Relaxed structures from a DFT study of interstitial Fe at the 30° Shockley partial in Ge (Fd-3m)

They can include metastable forms and reference structures, such as a clean host or a free molecule. Learned potentials proposed many of the starting structures, and made any amorphous part.

The defect in the dipole's cell (FeGe576, net moment 2 μB), relaxed in r2SCAN:
577
Lattice="21.4749 -19.7064 0.976 20.3655 19.7064 -0.8394 0 0 16.0607" pbc="T T T"
Ge 12.51 9.426 -0.348
Ge 28.774 10.246 -0.277
Ge 17.222 6.149 -0.17
Ge 26.498 6.957 -0.187
Ge 19.522 9.421 -0.157
Ge 26.473 9.408 -0.199
Ge 14.846 10.249 -0.224
Ge 21.843 10.235 -0.151
Ge 14.868 12.725 -0.211
Ge 21.945 2.86 -0.056
Ge 17.278 3.689 -0.098
Ge 24.25 3.682 -0.081
Ge 24.19 6.137 -0.138
Ge 19.545 6.961 -0.14
Ge 21.849 12.695 -0.121
Ge 17.211 13.529 -0.133
Ge 24.165 13.513 -0.147
Ge 24.204 15.971 -0.078
Ge 17.269 15.995 -0.05
Ge 19.612 16.813 -0.029
Ge 19.747 -0.416 0.084
Ge 15.199 0.405 0.071
Ge 22.048 0.403 0.062
Ge 12.934 -0.43 0.153
Ge 12.969 -2.901 0.287
Ge 26.891 -2.869 0.258
Ge 31.615 -3.692 0.43
Ge 10.747 -6.305 0.463
Ge 31.615 -6.159 0.509
Ge 10.74 -3.897 0.46
Ge 8.41 -7.027 0.585
Ge 6.141 -2.896 0.7
Ge 33.945 -2.839 0.689
Ge 6.205 -0.41 0.876
Ge 3.949 0.429 0.977
Ge 41.285 -0.421 1.12
Ge 38.997 0.418 1.19
Ge 4.234 2.887 1.207
Ge 6.603 3.689 1.282
Ge 6.649 6.156 1.368
Ge 34.577 3.751 1.539
Fe 34.473 -0.535 1.577
Ge 34.589 6.191 1.558
Ge 8.998 6.944 1.576
Ge 11.348 10.279 1.632
Ge 13.71 6.14 1.74
Ge 29.966 6.997 1.678
Ge 29.946 9.438 1.698
Ge 9.601 -0.654 1.793
Ge 11.435 2.811 1.751
Ge 32.292 2.909 1.759
Ge 13.754 3.673 1.828
Ge 27.672 6.145 1.807
Ge 16.038 6.965 1.82
Ge 16.024 9.432 1.793
Ge 18.354 10.244 1.845
Ge 25.314 10.225 1.817
Ge 25.312 12.676 1.841
Ge 18.458 2.865 1.933
Ge 25.425 2.862 1.926
Ge 20.772 3.681 1.939
Ge 27.722 3.689 1.864
Ge 20.712 6.139 1.877
Ge 23.027 6.954 1.869
Ge 23.001 9.41 1.853
Ge 18.368 12.708 1.876
Ge 20.696 13.521 1.895
Ge 30.156 -0.356 2.046
Ge 25.562 0.405 2.017
Ge 20.749 15.982 1.972
Ge 23.073 16.807 1.953
Ge 16.286 -0.42 2.132
Ge 23.258 -0.417 2.058
Ge 11.749 0.384 2.133
Ge 18.586 0.409 2.089
Ge 18.764 -16.813 2.207
Ge 21.085 -15.985 2.181
Ge 21.068 -3.689 2.207
Ge 16.421 -2.877 2.225
Ge 23.382 -2.873 2.209
Ge 21.14 -13.525 2.257
Ge 16.526 -12.69 2.319
Ge 23.465 -12.708 2.267
Ge 16.527 -10.24 2.34
Ge 23.481 -10.245 2.298
Ge 18.837 -9.42 2.298
Ge 25.809 -9.433 2.341
Ge 18.813 -6.965 2.281
Ge 25.797 -6.967 2.32
Ge 14.172 -6.168 2.35
Ge 21.126 -6.147 2.268
Ge 14.128 -3.712 2.292
Ge 28.094 -3.678 2.309
Ge 28.125 -6.147 2.395
Ge 9.581 -3.01 2.433
Ge 30.411 -2.806 2.366
Ge 32.404 0.536 2.428
Ge 30.492 -10.275 2.504
Ge 11.897 -9.466 2.463
Ge 11.881 -7.026 2.482
Ge 32.833 -6.938 2.553
Ge 7.254 -6.22 2.61
Ge 35.162 -6.069 2.725
Ge 7.277 -3.78 2.653
Ge 35.212 -3.546 2.795
Ge 7.58 0.376 2.801
Ge 37.606 -2.837 2.936
Ge 2.835 -0.426 2.977
Ge 0.552 0.419 3.043
Ge 37.868 -0.383 3.205
Ge 7.802 2.824 3.271
Ge 35.624 0.527 3.356
Ge 35.732 2.958 3.531
Ge 10.177 6.084 3.62
Ge 33.433 7.007 3.58
Ge 10.174 3.587 3.683
Ge 31.113 3.86 3.692
Ge 31.1 6.27 3.697
Ge 12.511 6.945 3.719
Ge 12.513 9.431 3.667
Ge 28.79 10.232 3.734
Ge 17.216 6.144 3.844
Ge 26.509 6.962 3.821
Ge 26.479 9.414 3.813
Ge 14.841 10.278 3.772
Ge 14.852 12.766 3.781
Ge 14.949 2.855 3.879
Ge 28.877 2.882 3.875
Ge 17.271 3.682 3.918
Ge 24.257 3.68 3.93
Ge 24.201 6.137 3.873
Ge 19.539 6.959 3.874
Ge 19.522 9.42 3.855
Ge 21.843 10.236 3.862
Ge 21.857 12.697 3.89
Ge 17.204 13.54 3.88
Ge 24.177 13.514 3.865
Ge 24.225 15.974 3.931
Ge 28.916 0.413 4.007
Ge 21.952 2.862 3.956
Ge 17.261 16.004 3.966
Ge 19.605 16.816 3.995
Ge 19.795 -0.413 4.085
Ge 26.649 -0.416 4.082
Ge 15.074 0.402 4.119
Ge 22.094 0.406 4.061
Ge 22.222 -16.814 4.181
Ge 24.561 -15.986 4.198
Ge 17.664 -15.947 4.248
Ge 17.594 -3.696 4.232
Ge 24.563 -3.693 4.241
Ge 19.897 -2.87 4.203
Ge 12.766 -0.456 4.231
Ge 17.688 -13.5 4.308
Ge 24.622 -13.524 4.278
Ge 19.999 -12.687 4.275
Ge 26.962 -12.712 4.341
Ge 20.001 -10.232 4.303
Ge 22.318 -9.42 4.303
Ge 15.345 -6.974 4.345
Ge 22.295 -6.962 4.286
Ge 17.65 -6.151 4.29
Ge 24.615 -6.151 4.311
Ge 12.97 -2.904 4.309
Ge 26.879 -2.865 4.276
Ge 13.068 -10.268 4.441
Ge 26.988 -10.241 4.363
Ge 15.367 -9.425 4.357
Ge 29.336 -6.941 4.43
Ge 31.686 -3.576 4.447
Ge 29.327 -9.426 4.482
Ge 10.7 -6.176 4.486
Ge 31.673 -6.075 4.523
Ge 10.682 -3.712 4.491
Ge 8.406 -7.026 4.599
Ge 6.185 -2.927 4.705
Ge 6.404 -0.46 4.822
Ge 34.073 -2.797 4.853
Ge 4.104 0.408 4.941
Ge 32.319 0.634 5.011
Ge 41.245 -0.422 5.179
Ge 4.258 2.878 5.21
Ge 34.481 -0.382 5.314
Ge 38.964 0.428 5.261
Ge 6.618 3.68 5.276
Ge 6.659 6.151 5.372
Ge 34.581 3.811 5.528
Ge 32.29 2.999 5.623
Ge 34.587 6.237 5.58
Ge 9.004 6.943 5.585
Ge 11.345 10.28 5.645
Ge 29.957 7.01 5.74
Ge 29.943 9.448 5.739
Ge 11.404 2.793 5.78
Ge 13.738 3.655 5.847
Ge 13.7 6.127 5.758
Ge 27.663 6.155 5.829
Ge 16.029 6.964 5.828
Ge 16.018 9.437 5.794
Ge 25.313 10.222 5.831
Ge 18.463 2.864 5.943
Ge 27.708 3.701 5.873
Ge 20.715 6.139 5.888
Ge 23.029 6.953 5.878
Ge 23.001 9.409 5.865
Ge 18.353 10.24 5.856
Ge 18.371 12.704 5.881
Ge 25.307 12.672 5.862
Ge 20.701 13.519 5.904
Ge 30.258 -0.363 5.953
Ge 25.415 2.866 5.95
Ge 20.775 3.682 5.95
Ge 20.762 15.979 5.979
Ge 23.089 16.808 5.96
Ge 16.324 -0.421 6.096
Ge 23.224 -0.417 6.106
Ge 18.614 0.409 6.069
Ge 25.514 0.41 6.081
Ge 18.767 -16.807 6.241
Ge 21.089 -15.979 6.207
Ge 21.065 -3.688 6.225
Ge 16.425 -2.878 6.231
Ge 23.377 -2.872 6.227
Ge 21.14 -13.52 6.276
Ge 16.534 -12.677 6.33
Ge 23.465 -12.699 6.287
Ge 23.485 -10.237 6.314
Ge 18.839 -9.414 6.316
Ge 18.811 -6.961 6.303
Ge 25.806 -6.957 6.333
Ge 21.124 -6.145 6.287
Ge 14.133 -3.715 6.313
Ge 28.104 -3.661 6.321
Ge 11.575 0.357 6.255
Ge 16.529 -10.229 6.357
Ge 25.815 -9.423 6.359
Ge 11.885 -7.029 6.446
Ge 14.178 -6.17 6.357
Ge 28.138 -6.131 6.407
Ge 30.437 -2.801 6.386
Ge 30.495 -10.276 6.518
Ge 11.897 -9.466 6.451
Ge 32.835 -6.937 6.575
Ge 7.248 -6.227 6.632
Ge 9.549 -3.002 6.582
Ge 7.254 -3.789 6.702
Ge 35.179 -6.141 6.783
Ge 35.223 -3.67 6.868
Ge 2.912 -0.425 6.936
Ge 7.395 0.412 6.925
Ge 37.585 -2.872 6.964
Ge 0.628 0.419 7.016
Ge 37.754 -0.404 7.246
Ge 9.531 -0.649 7.256
Ge 7.766 2.846 7.304
Ge 35.454 0.458 7.407
Ge 35.661 2.923 7.509
Ge 10.167 6.086 7.638
Ge 33.429 7.026 7.606
Ge 10.155 3.592 7.705
Ge 31.155 3.715 7.704
Ge 31.135 6.173 7.709
Ge 12.505 6.941 7.733
Ge 12.512 9.425 7.679
Ge 26.496 6.961 7.841
Ge 26.472 9.411 7.831
Ge 14.851 10.24 7.797
Ge 28.773 10.248 7.752
Ge 14.877 12.711 7.812
Ge 14.964 2.853 7.89
Ge 28.869 2.895 7.881
Ge 17.279 3.689 7.927
Ge 24.246 3.685 7.948
Ge 17.222 6.149 7.851
Ge 24.189 6.14 7.891
Ge 19.545 6.961 7.887
Ge 19.523 9.421 7.868
Ge 21.844 10.234 7.877
Ge 21.849 12.693 7.907
Ge 17.217 13.521 7.892
Ge 24.166 13.511 7.882
Ge 29.061 0.445 7.964
Ge 21.942 2.862 7.974
Ge 17.279 15.983 7.974
Ge 24.206 15.969 7.953
Ge 19.621 16.809 8.002
Ge 19.743 -0.414 8.114
Ge 26.756 -0.409 8.063
Ge 15.2 0.404 8.1
Ge 22.041 0.406 8.09
Ge 22.244 -16.815 8.192
Ge 24.579 -15.988 8.204
Ge 17.584 -3.691 8.25
Ge 19.886 -2.869 8.219
Ge 12.935 -0.431 8.182
Ge 17.619 -15.976 8.264
Ge 17.665 -13.519 8.326
Ge 24.631 -13.526 8.287
Ge 19.983 -12.701 8.291
Ge 19.996 -10.242 8.318
Ge 22.316 -9.423 8.318
Ge 22.299 -6.963 8.3
Ge 17.639 -6.147 8.308
Ge 24.621 -6.147 8.324
Ge 24.567 -3.687 8.253
Ge 12.969 -2.902 8.317
Ge 26.89 -2.862 8.289
Ge 26.97 -12.721 8.35
Ge 26.989 -10.248 8.377
Ge 15.361 -9.426 8.376
Ge 15.333 -6.975 8.365
Ge 29.328 -6.946 8.447
Ge 13.048 -10.238 8.463
Ge 29.325 -9.431 8.496
Ge 10.747 -6.306 8.495
Ge 31.662 -6.087 8.545
Ge 10.74 -3.899 8.49
Ge 31.664 -3.59 8.483
Ge 8.41 -7.026 8.615
Ge 6.143 -2.898 8.731
Ge 34.038 -2.828 8.88
Ge 6.21 -0.412 8.907
Ge 3.955 0.428 9.009
Ge 41.305 -0.425 9.144
Ge 39.022 0.417 9.21
Ge 4.237 2.886 9.239
Ge 6.605 3.687 9.312
Ge 34.268 -0.389 9.393
Ge 6.649 6.154 9.398
Ge 34.568 3.77 9.557
Ge 34.585 6.208 9.59
Ge 8.997 6.94 9.606
Ge 29.958 7.011 9.717
Ge 29.943 9.448 9.734
Ge 11.345 10.268 9.659
Ge 9.601 -0.656 9.824
Ge 11.435 2.809 9.78
Ge 32.259 3.006 9.753
Ge 13.711 6.135 9.767
Ge 27.666 6.156 9.839
Ge 16.041 6.955 9.845
Ge 16.029 9.416 9.815
Ge 25.313 10.225 9.848
Ge 13.755 3.669 9.856
Ge 27.712 3.702 9.896
Ge 20.711 6.14 9.908
Ge 23.026 6.955 9.9
Ge 23 9.41 9.884
Ge 18.356 10.236 9.873
Ge 18.372 12.699 9.904
Ge 25.311 12.676 9.872
Ge 20.699 13.517 9.924
Ge 25.544 0.41 10.049
Ge 18.457 2.868 9.963
Ge 25.418 2.867 9.957
Ge 20.771 3.683 9.97
Ge 20.751 15.976 10.004
Ge 23.075 16.805 9.984
Ge 23.245 -0.416 10.088
Ge 30.091 -0.385 10.054
Ge 18.585 0.411 10.12
Ge 18.769 -16.817 10.239
Ge 21.09 -15.986 10.212
Ge 21.064 -3.689 10.236
Ge 23.375 -2.871 10.237
Ge 16.286 -0.418 10.163
Ge 11.75 0.382 10.163
Ge 21.14 -13.527 10.287
Ge 23.466 -12.709 10.298
Ge 23.482 -10.246 10.328
Ge 18.836 -9.42 10.328
Ge 18.812 -6.964 10.312
Ge 25.798 -6.967 10.349
Ge 21.124 -6.146 10.298
Ge 14.128 -3.711 10.324
Ge 28.083 -3.678 10.341
Ge 16.421 -2.875 10.256
Ge 16.527 -12.687 10.35
Ge 16.525 -10.237 10.372
Ge 25.81 -9.432 10.372
Ge 14.172 -6.165 10.382
Ge 28.126 -6.145 10.426
Ge 30.404 -2.816 10.419
Ge 32.249 0.65 10.372
Ge 30.492 -10.28 10.533
Ge 11.896 -9.46 10.503
Ge 11.881 -7.022 10.518
Ge 9.582 -3.012 10.464
Ge 32.839 -6.953 10.587
Ge 7.255 -6.222 10.643
Ge 7.278 -3.782 10.685
Ge 35.189 -6.167 10.785
Ge 7.581 0.373 10.833
Ge 35.234 -3.7 10.864
Ge 37.604 -2.898 10.965
Ge 2.838 -0.429 11.007
Ge 0.556 0.414 11.073
Ge 37.898 -0.441 11.203
Ge 35.638 0.389 11.31
Ge 7.802 2.821 11.301
Ge 35.698 2.873 11.508
Ge 10.175 6.077 11.649
Ge 33.434 6.998 11.622
Ge 10.172 3.581 11.713
Ge 31.105 3.871 11.739
Ge 31.095 6.279 11.734
Ge 12.51 6.933 11.747
Ge 12.512 9.414 11.695
Ge 26.477 9.416 11.847
Ge 14.851 10.225 11.808
Ge 28.79 10.231 11.773
Ge 14.872 12.689 11.823
Ge 14.949 2.856 11.911
Ge 28.869 2.887 11.898
Ge 17.215 6.144 11.877
Ge 24.2 6.139 11.906
Ge 19.539 6.958 11.907
Ge 26.507 6.965 11.857
Ge 19.521 9.419 11.888
Ge 21.843 10.235 11.894
Ge 21.856 12.695 11.923
Ge 17.207 13.512 11.913
Ge 24.176 13.513 11.897
Ge 28.904 0.419 12.038
Ge 21.952 2.863 11.989
Ge 17.271 3.682 11.95
Ge 24.257 3.682 11.965
Ge 17.26 15.974 12.003
Ge 24.225 15.973 11.963
Ge 19.599 16.804 12.024
Ge 19.793 -0.412 12.117
Ge 26.638 -0.414 12.103
Ge 22.092 0.407 12.096
Ge 22.222 -16.819 12.212
Ge 24.56 -15.989 12.229
Ge 19.895 -2.869 12.234
Ge 15.074 0.403 12.151
Ge 17.633 -15.988 12.271
Ge 17.671 -13.529 12.337
Ge 24.62 -13.528 12.309
Ge 19.985 -12.706 12.304
Ge 19.992 -10.246 12.332
Ge 22.311 -9.429 12.332
Ge 22.289 -6.969 12.314
Ge 17.65 -6.151 12.321
Ge 24.609 -6.156 12.339
Ge 17.593 -3.696 12.263
Ge 24.551 -3.696 12.267
Ge 12.97 -2.903 12.341
Ge 26.862 -2.865 12.302
Ge 12.767 -0.455 12.262
Ge 26.959 -12.717 12.371
Ge 26.984 -10.247 12.393
Ge 15.366 -9.426 12.39
Ge 15.344 -6.974 12.377
Ge 13.069 -10.274 12.477
Ge 29.322 -9.436 12.511
Ge 29.33 -6.952 12.46
Ge 10.698 -6.174 12.52
Ge 10.682 -3.711 12.524
Ge 31.681 -3.605 12.489
Ge 8.406 -7.027 12.635
Ge 31.668 -6.1 12.553
Ge 6.185 -2.928 12.737
Ge 34.073 -2.856 12.864
Ge 6.402 -0.46 12.854
Ge 32.33 0.606 12.925
Ge 4.1 0.405 12.974
Ge 41.231 -0.429 13.2
Ge 4.255 2.874 13.241
Ge 34.49 -0.434 13.315
Ge 38.946 0.408 13.278
Ge 6.615 3.676 13.306
Ge 6.655 6.145 13.402
Ge 32.293 2.954 13.643
Ge 34.593 3.736 13.554
Ge 34.596 6.182 13.603
Ge 9 6.933 13.614
Ge 11.339 10.258 13.671
Ge 11.403 2.793 13.812
Ge 13.699 6.126 13.79
Ge 29.963 6.998 13.787
Ge 16.021 9.425 13.84
Ge 29.946 9.439 13.777
Ge 13.737 3.654 13.879
Ge 27.716 3.698 13.91
Ge 20.714 6.14 13.921
Ge 27.665 6.152 13.862
Ge 16.03 6.957 13.868
Ge 23.028 6.953 13.911
Ge 22.999 9.409 13.898
Ge 18.353 10.236 13.892
Ge 25.312 10.221 13.865
Ge 18.372 12.7 13.921
Ge 25.306 12.672 13.894
Ge 20.701 13.518 13.937
Ge 30.281 -0.381 13.957
Ge 18.463 2.866 13.977
Ge 25.421 2.864 13.983
Ge 20.774 3.682 13.983
Ge 20.757 15.978 14.012
Ge 23.084 16.808 13.99
Ge 16.324 -0.42 14.129
Ge 23.228 -0.418 14.137
Ge 18.614 0.41 14.102
Ge 25.522 0.406 14.114
Ge 21.075 -15.989 14.234
Ge 18.751 -16.824 14.266
Ge 21.132 -13.529 14.305
Ge 23.457 -12.707 14.316
Ge 23.478 -10.245 14.343
Ge 18.836 -9.423 14.346
Ge 18.81 -6.967 14.332
Ge 21.122 -6.149 14.317
Ge 14.134 -3.715 14.344
Ge 21.064 -3.691 14.255
Ge 28.084 -3.671 14.338
Ge 16.425 -2.877 14.262
Ge 23.375 -2.874 14.258
Ge 11.574 0.357 14.286
Ge 16.529 -12.694 14.359
Ge 16.525 -10.242 14.386
Ge 25.807 -9.432 14.388
Ge 25.797 -6.966 14.361
Ge 14.177 -6.17 14.389
Ge 28.125 -6.143 14.433
Ge 30.417 -2.832 14.415
Ge 30.487 -10.29 14.547
Ge 11.898 -9.469 14.485
Ge 11.885 -7.031 14.478
Ge 32.824 -6.969 14.604
Ge 9.548 -3 14.614
Ge 7.246 -6.226 14.664
Ge 7.253 -3.788 14.734
Ge 35.179 -6.202 14.792
Ge 35.213 -3.753 14.864
Ge 37.566 -2.902 14.989
Ge 2.897 -0.424 14.967
Ge 0.607 0.414 15.045
Ge 7.394 0.413 14.956
Ge 9.53 -0.648 15.287
Ge 37.753 -0.435 15.265
Ge 7.765 2.846 15.335
Ge 35.438 0.355 15.532
Ge 35.65 2.846 15.554
Ge 33.438 6.998 15.629
Ge 10.154 3.592 15.736
Ge 10.166 6.086 15.67
Ge 31.152 6.128 15.744
Ge 31.189 3.655 15.759
Ge 12.504 6.942 15.766
Ge 14.964 2.855 15.923
Ge 28.884 2.877 15.911
Ge 32.859 -0.57 16.018
Ge 29.095 0.43 15.999
Ge 26.779 -0.414 16.091
Ge 22.232 -16.82 16.219
Ge 24.569 -15.995 16.232
Ge 17.596 -16 16.292
Ge 24.621 -13.535 16.316
Ge 19.975 -12.711 16.322
Ge 19.992 -10.249 16.348
Ge 22.312 -9.428 16.348
Ge 22.297 -6.967 16.33
Ge 17.639 -6.151 16.338
Ge 17.585 -3.693 16.28
Ge 24.568 -3.689 16.284
Ge 19.888 -2.872 16.251
Ge 17.657 -13.537 16.356
Ge 26.959 -12.735 16.38
Ge 26.973 -10.268 16.406
Ge 15.361 -9.433 16.404
Ge 15.333 -6.981 16.394
Ge 24.619 -6.151 16.354
Ge 13.052 -10.258 16.487
Ge 29.305 -9.461 16.525
Ge 29.293 -6.989 16.473
